{"compound": "non-crystalline Ge29Sb20Se51", "method": "r2SCAN+rVV10", "remark": "a learned potential made the glass", "harmonic vibrational heat capacity per unit mass at 500 K [kJ/(kg K)]": 0.286, "harmonic vibrational heat capacity per unit mass at 600 K [kJ/(kg K)]": 0.288}
{"compound": "non-crystalline 75.2Al2O3·15.2La2O3·9.5TiO2", "method": "r2SCAN+rVV10", "remark": "a learned potential made the glass", "harmonic vibrational heat capacity per unit mass at 100 K [kJ/(kg K)]": 0.201, "harmonic vibrational heat capacity per unit mass at 150 K [kJ/(kg K)]": 0.332, "harmonic vibrational heat capacity per unit mass at 200 K [kJ/(kg K)]": 0.446, "harmonic vibrational heat capacity per unit mass at 250 K [kJ/(kg K)]": 0.537, "harmonic vibrational heat capacity per unit mass at 300 K [kJ/(kg K)]": 0.609, "harmonic vibrational heat capacity per unit mass at 400 K [kJ/(kg K)]": 0.705}
{"compound": "non-crystalline 66.7SiO2·16.7B2O3·16.7Li2O", "method": "r2SCAN+rVV10", "remark": "a learned potential made the glass", "harmonic vibrational heat capacity per unit mass at 100 K [kJ/(kg K)]": 0.315, "harmonic vibrational heat capacity per unit mass at 150 K [kJ/(kg K)]": 0.491, "harmonic vibrational heat capacity per unit mass at 200 K [kJ/(kg K)]": 0.641, "harmonic vibrational heat capacity per unit mass at 250 K [kJ/(kg K)]": 0.766, "harmonic vibrational heat capacity per unit mass at 300 K [kJ/(kg K)]": 0.871, "harmonic vibrational heat capacity per unit mass at 400 K [kJ/(kg K)]": 1.03}
{"compound": "non-crystalline Ag15Si21Te56Se8", "method": "r2SCAN+rVV10", "remark": "a learned potential made the glass", "harmonic vibrational heat capacity per unit mass at 100 K [kJ/(kg K)]": 0.181, "harmonic vibrational heat capacity per unit mass at 150 K [kJ/(kg K)]": 0.208, "harmonic vibrational heat capacity per unit mass at 200 K [kJ/(kg K)]": 0.222, "harmonic vibrational heat capacity per unit mass at 250 K [kJ/(kg K)]": 0.231, "harmonic vibrational heat capacity per unit mass at 300 K [kJ/(kg K)]": 0.236, "harmonic vibrational heat capacity per unit mass at 400 K [kJ/(kg K)]": 0.241}
{"compound": "amorphous Sn41Zn34Ga25 oxide", "method": "r2SCAN+rVV10", "remark": "a learned potential made the glass", "harmonic vibrational heat capacity per unit mass at 100 K [kJ/(kg K)]": 0.186, "harmonic vibrational heat capacity per unit mass at 150 K [kJ/(kg K)]": 0.274, "harmonic vibrational heat capacity per unit mass at 200 K [kJ/(kg K)]": 0.341, "harmonic vibrational heat capacity per unit mass at 250 K [kJ/(kg K)]": 0.392, "harmonic vibrational heat capacity per unit mass at 300 K [kJ/(kg K)]": 0.429, "harmonic vibrational heat capacity per unit mass at 400 K [kJ/(kg K)]": 0.476}
{"compound": "non-crystalline 55.6TiO2·11.1Al2O3·33.3TeO2", "method": "r2SCAN+rVV10", "remark": "a learned potential made the glass", "harmonic vibrational heat capacity per unit mass at 500 K [kJ/(kg K)]": 0.645, "harmonic vibrational heat capacity per unit mass at 600 K [kJ/(kg K)]": 0.670}
{"compound": "amorphous Al67B33 oxynitride with 24% N", "method": "r2SCAN+rVV10", "remark": "a learned potential made the glass", "harmonic vibrational heat capacity per unit mass at 100 K [kJ/(kg K)]": 0.237, "harmonic vibrational heat capacity per unit mass at 150 K [kJ/(kg K)]": 0.410, "harmonic vibrational heat capacity per unit mass at 200 K [kJ/(kg K)]": 0.565, "harmonic vibrational heat capacity per unit mass at 250 K [kJ/(kg K)]": 0.698, "harmonic vibrational heat capacity per unit mass at 300 K [kJ/(kg K)]": 0.808, "harmonic vibrational heat capacity per unit mass at 400 K [kJ/(kg K)]": 0.970}
{"compound": "amorphous Co45Fe29B26", "method": "DFT (r2SCAN)", "remark": "a learned potential made the glass", "harmonic vibrational heat capacity per unit mass at 500 K [kJ/(kg K)]": 0.513, "harmonic vibrational heat capacity per unit mass at 600 K [kJ/(kg K)]": 0.524}
{"compound": "non-crystalline 64.2SiO2·18.5B2O3·12.3CaO·4.9La2O3", "method": "r2SCAN+rVV10", "remark": "a learned potential made the glass", "harmonic vibrational heat capacity per unit mass at 100 K [kJ/(kg K)]": 0.266, "harmonic vibrational heat capacity per unit mass at 150 K [kJ/(kg K)]": 0.396, "harmonic vibrational heat capacity per unit mass at 200 K [kJ/(kg K)]": 0.504, "harmonic vibrational heat capacity per unit mass at 250 K [kJ/(kg K)]": 0.594, "harmonic vibrational heat capacity per unit mass at 300 K [kJ/(kg K)]": 0.670, "harmonic vibrational heat capacity per unit mass at 400 K [kJ/(kg K)]": 0.788}
{"compound": "non-crystalline Ga6Ge14As18Se62", "method": "r2SCAN+rVV10", "remark": "a learned potential made the glass", "harmonic vibrational heat capacity per unit mass at 100 K [kJ/(kg K)]": 0.220, "harmonic vibrational heat capacity per unit mass at 150 K [kJ/(kg K)]": 0.266, "harmonic vibrational heat capacity per unit mass at 200 K [kJ/(kg K)]": 0.288, "harmonic vibrational heat capacity per unit mass at 250 K [kJ/(kg K)]": 0.300, "harmonic vibrational heat capacity per unit mass at 300 K [kJ/(kg K)]": 0.307, "harmonic vibrational heat capacity per unit mass at 400 K [kJ/(kg K)]": 0.315}
{"compound": "non-crystalline 69Al2O3·31La2O3", "method": "r2SCAN+rVV10", "remark": "a learned potential made the glass", "harmonic vibrational heat capacity per unit mass at 500 K [kJ/(kg K)]": 0.629, "harmonic vibrational heat capacity per unit mass at 600 K [kJ/(kg K)]": 0.656}
{"compound": "amorphous Hf59Si29Y12 oxide", "method": "r2SCAN+rVV10", "remark": "a learned potential made the glass", "harmonic vibrational heat capacity per unit mass at 100 K [kJ/(kg K)]": 0.137, "harmonic vibrational heat capacity per unit mass at 150 K [kJ/(kg K)]": 0.206, "harmonic vibrational heat capacity per unit mass at 200 K [kJ/(kg K)]": 0.261, "harmonic vibrational heat capacity per unit mass at 250 K [kJ/(kg K)]": 0.303, "harmonic vibrational heat capacity per unit mass at 300 K [kJ/(kg K)]": 0.336, "harmonic vibrational heat capacity per unit mass at 400 K [kJ/(kg K)]": 0.380}
{"compound": "non-crystalline Si0.94B0.06O0.251N1.146", "method": "r2SCAN+rVV10", "remark": "a learned potential made the glass", "harmonic vibrational heat capacity per unit mass at 100 K [kJ/(kg K)]": 0.165, "harmonic vibrational heat capacity per unit mass at 150 K [kJ/(kg K)]": 0.316, "harmonic vibrational heat capacity per unit mass at 200 K [kJ/(kg K)]": 0.459, "harmonic vibrational heat capacity per unit mass at 250 K [kJ/(kg K)]": 0.586, "harmonic vibrational heat capacity per unit mass at 300 K [kJ/(kg K)]": 0.694, "harmonic vibrational heat capacity per unit mass at 400 K [kJ/(kg K)]": 0.859}
{"compound": "non-crystalline 61.3Ta2O5·31.9HfO2·6.7Nb2O5", "method": "r2SCAN+rVV10", "remark": "a learned potential made the glass", "harmonic vibrational heat capacity per unit mass at 100 K [kJ/(kg K)]": 0.128, "harmonic vibrational heat capacity per unit mass at 150 K [kJ/(kg K)]": 0.188, "harmonic vibrational heat capacity per unit mass at 200 K [kJ/(kg K)]": 0.235, "harmonic vibrational heat capacity per unit mass at 250 K [kJ/(kg K)]": 0.271, "harmonic vibrational heat capacity per unit mass at 300 K [kJ/(kg K)]": 0.297, "harmonic vibrational heat capacity per unit mass at 400 K [kJ/(kg K)]": 0.332}
{"compound": "non-crystalline 60.9SiO2·24.1ZrO2·8La2O3·6.9P2O5", "method": "r2SCAN+rVV10", "remark": "a learned potential made the glass", "harmonic vibrational heat capacity per unit mass at 100 K [kJ/(kg K)]": 0.219, "harmonic vibrational heat capacity per unit mass at 150 K [kJ/(kg K)]": 0.329, "harmonic vibrational heat capacity per unit mass at 200 K [kJ/(kg K)]": 0.417, "harmonic vibrational heat capacity per unit mass at 250 K [kJ/(kg K)]": 0.488, "harmonic vibrational heat capacity per unit mass at 300 K [kJ/(kg K)]": 0.546, "harmonic vibrational heat capacity per unit mass at 400 K [kJ/(kg K)]": 0.632}
{"compound": "a-Fe75Ta7B18", "method": "DFT (r2SCAN)", "remark": "a learned potential made the glass", "harmonic vibrational heat capacity per unit mass at 500 K [kJ/(kg K)]": 0.415, "harmonic vibrational heat capacity per unit mass at 600 K [kJ/(kg K)]": 0.421}
{"compound": "non-crystalline 47.9TiO2·19.8Al2O3·32.3HfO2", "method": "r2SCAN+rVV10", "remark": "a learned potential made the glass", "harmonic vibrational heat capacity per unit mass at 100 K [kJ/(kg K)]": 0.166, "harmonic vibrational heat capacity per unit mass at 150 K [kJ/(kg K)]": 0.269, "harmonic vibrational heat capacity per unit mass at 200 K [kJ/(kg K)]": 0.355, "harmonic vibrational heat capacity per unit mass at 250 K [kJ/(kg K)]": 0.422, "harmonic vibrational heat capacity per unit mass at 300 K [kJ/(kg K)]": 0.473, "harmonic vibrational heat capacity per unit mass at 400 K [kJ/(kg K)]": 0.540}
{"compound": "a-Ti70B30", "method": "DFT (r2SCAN)", "remark": "a learned potential made the glass", "harmonic vibrational heat capacity per unit mass at 100 K [kJ/(kg K)]": 0.257, "harmonic vibrational heat capacity per unit mass at 150 K [kJ/(kg K)]": 0.383, "harmonic vibrational heat capacity per unit mass at 200 K [kJ/(kg K)]": 0.465, "harmonic vibrational heat capacity per unit mass at 250 K [kJ/(kg K)]": 0.519, "harmonic vibrational heat capacity per unit mass at 300 K [kJ/(kg K)]": 0.557, "harmonic vibrational heat capacity per unit mass at 400 K [kJ/(kg K)]": 0.602}
{"compound": "non-crystalline Si30B7N31H32 (ρ = 2.419 g/cm³)", "method": "r2SCAN+rVV10", "remark": "a learned potential made the glass", "harmonic vibrational heat capacity per unit mass at 100 K [kJ/(kg K)]": 0.214, "harmonic vibrational heat capacity per unit mass at 150 K [kJ/(kg K)]": 0.383, "harmonic vibrational heat capacity per unit mass at 200 K [kJ/(kg K)]": 0.546, "harmonic vibrational heat capacity per unit mass at 250 K [kJ/(kg K)]": 0.698, "harmonic vibrational heat capacity per unit mass at 300 K [kJ/(kg K)]": 0.834, "harmonic vibrational heat capacity per unit mass at 400 K [kJ/(kg K)]": 1.05}
{"compound": "non-crystalline Ge7Sb35Se58", "method": "r2SCAN+rVV10", "remark": "a learned potential made the glass", "harmonic vibrational heat capacity per unit mass at 100 K [kJ/(kg K)]": 0.201, "harmonic vibrational heat capacity per unit mass at 150 K [kJ/(kg K)]": 0.232, "harmonic vibrational heat capacity per unit mass at 200 K [kJ/(kg K)]": 0.246, "harmonic vibrational heat capacity per unit mass at 250 K [kJ/(kg K)]": 0.253, "harmonic vibrational heat capacity per unit mass at 300 K [kJ/(kg K)]": 0.257, "harmonic vibrational heat capacity per unit mass at 400 K [kJ/(kg K)]": 0.261}
{"compound": "amorphous Zn38Sn33In29 oxide", "method": "r2SCAN+rVV10", "remark": "a learned potential made the glass", "harmonic vibrational heat capacity per unit mass at 500 K [kJ/(kg K)]": 0.463, "harmonic vibrational heat capacity per unit mass at 600 K [kJ/(kg K)]": 0.476}
{"compound": "non-crystalline 40.8Ta2O5·42.3GeO2·16.9ZrO2", "method": "r2SCAN+rVV10", "remark": "a learned potential made the glass", "harmonic vibrational heat capacity per unit mass at 100 K [kJ/(kg K)]": 0.149, "harmonic vibrational heat capacity per unit mass at 150 K [kJ/(kg K)]": 0.217, "harmonic vibrational heat capacity per unit mass at 200 K [kJ/(kg K)]": 0.270, "harmonic vibrational heat capacity per unit mass at 250 K [kJ/(kg K)]": 0.311, "harmonic vibrational heat capacity per unit mass at 300 K [kJ/(kg K)]": 0.342, "harmonic vibrational heat capacity per unit mass at 400 K [kJ/(kg K)]": 0.385}
{"compound": "non-crystalline 76.8SiO2·8.1P2O5·15.1ZrO2", "method": "r2SCAN+rVV10", "remark": "a learned potential made the glass", "harmonic vibrational heat capacity per unit mass at 100 K [kJ/(kg K)]": 0.247, "harmonic vibrational heat capacity per unit mass at 150 K [kJ/(kg K)]": 0.382, "harmonic vibrational heat capacity per unit mass at 200 K [kJ/(kg K)]": 0.494, "harmonic vibrational heat capacity per unit mass at 250 K [kJ/(kg K)]": 0.586, "harmonic vibrational heat capacity per unit mass at 300 K [kJ/(kg K)]": 0.664, "harmonic vibrational heat capacity per unit mass at 400 K [kJ/(kg K)]": 0.782}
{"compound": "amorphous Al43Si38Zr10B9 oxynitride with 16% N", "method": "r2SCAN+rVV10", "remark": "a learned potential made the glass", "harmonic vibrational heat capacity per unit mass at 100 K [kJ/(kg K)]": 0.223, "harmonic vibrational heat capacity per unit mass at 150 K [kJ/(kg K)]": 0.371, "harmonic vibrational heat capacity per unit mass at 200 K [kJ/(kg K)]": 0.501, "harmonic vibrational heat capacity per unit mass at 250 K [kJ/(kg K)]": 0.609, "harmonic vibrational heat capacity per unit mass at 300 K [kJ/(kg K)]": 0.697, "harmonic vibrational heat capacity per unit mass at 400 K [kJ/(kg K)]": 0.826}
{"compound": "non-crystalline 55TiO2·45HfO2", "method": "r2SCAN+rVV10", "remark": "a learned potential made the glass", "harmonic vibrational heat capacity per unit mass at 100 K [kJ/(kg K)]": 0.151, "harmonic vibrational heat capacity per unit mass at 150 K [kJ/(kg K)]": 0.237, "harmonic vibrational heat capacity per unit mass at 200 K [kJ/(kg K)]": 0.306, "harmonic vibrational heat capacity per unit mass at 250 K [kJ/(kg K)]": 0.358, "harmonic vibrational heat capacity per unit mass at 300 K [kJ/(kg K)]": 0.397, "harmonic vibrational heat capacity per unit mass at 400 K [kJ/(kg K)]": 0.447}
{"compound": "non-crystalline Fe51Ge49", "method": "DFT (r2SCAN)", "remark": "a learned potential made the glass; some cells are partly ordered", "harmonic vibrational heat capacity per unit mass at 500 K [kJ/(kg K)]": 0.380, "harmonic vibrational heat capacity per unit mass at 600 K [kJ/(kg K)]": 0.383}
{"compound": "amorphous Al41Si26Mg19Sr14 oxide", "method": "r2SCAN+rVV10", "remark": "a learned potential made the glass", "harmonic vibrational heat capacity per unit mass at 500 K [kJ/(kg K)]": 0.873, "harmonic vibrational heat capacity per unit mass at 600 K [kJ/(kg K)]": 0.917}
{"compound": "non-crystalline Ge20P10Te18Se52", "method": "r2SCAN+rVV10", "remark": "a learned potential made the glass", "harmonic vibrational heat capacity per unit mass at 500 K [kJ/(kg K)]": 0.299, "harmonic vibrational heat capacity per unit mass at 600 K [kJ/(kg K)]": 0.301}
{"compound": "non-crystalline Si32Te63Se5", "method": "r2SCAN+rVV10", "remark": "a learned potential made the glass", "harmonic vibrational heat capacity per unit mass at 100 K [kJ/(kg K)]": 0.175, "harmonic vibrational heat capacity per unit mass at 150 K [kJ/(kg K)]": 0.207, "harmonic vibrational heat capacity per unit mass at 200 K [kJ/(kg K)]": 0.227, "harmonic vibrational heat capacity per unit mass at 250 K [kJ/(kg K)]": 0.239, "harmonic vibrational heat capacity per unit mass at 300 K [kJ/(kg K)]": 0.246, "harmonic vibrational heat capacity per unit mass at 400 K [kJ/(kg K)]": 0.255}
{"compound": "non-crystalline 61.3HfO2·15.6Al2O3·23.1SiO2", "method": "r2SCAN+rVV10", "remark": "a learned potential made the glass", "harmonic vibrational heat capacity per unit mass at 500 K [kJ/(kg K)]": 0.444, "harmonic vibrational heat capacity per unit mass at 600 K [kJ/(kg K)]": 0.464}
{"compound": "non-crystalline Zr0.58Hf0.27La0.15O1.216N0.473", "method": "r2SCAN+rVV10", "remark": "a learned potential made the glass", "harmonic vibrational heat capacity per unit mass at 100 K [kJ/(kg K)]": 0.147, "harmonic vibrational heat capacity per unit mass at 150 K [kJ/(kg K)]": 0.221, "harmonic vibrational heat capacity per unit mass at 200 K [kJ/(kg K)]": 0.278, "harmonic vibrational heat capacity per unit mass at 250 K [kJ/(kg K)]": 0.319, "harmonic vibrational heat capacity per unit mass at 300 K [kJ/(kg K)]": 0.349, "harmonic vibrational heat capacity per unit mass at 400 K [kJ/(kg K)]": 0.387}
{"compound": "amorphous Ti53Ta30Nb11Si6 oxide", "method": "r2SCAN+rVV10", "remark": "a learned potential made the glass", "harmonic vibrational heat capacity per unit mass at 500 K [kJ/(kg K)]": 0.547, "harmonic vibrational heat capacity per unit mass at 600 K [kJ/(kg K)]": 0.569}